{"formula": "TaV2Cr4Mo", "sg": "Pmmm, #47", "xc": "HSE06", "elastic Debye temperature θ_D [K]": 345.4}